Calculated properties

Al4Sc4Y5 in C2/m was studied in DFT (r2SCAN), where its bulk modulus B_0 equals 60 GPa.
BaSbSe2F in P4/nmm was studied in r2SCAN+rVV10 shifted to the HSE06 gap, where its computed optical absorption onset relative to E_g equals 0.00 eV, its threshold energy for direct absorption of 10 per micrometer equals 0.68 eV, its direct contribution to the absorption coefficient at 589 nm equals 76 per μm and its photovoltaic efficiency limit of a 0.5 μm film from direct optical transitions equals 5.4 %.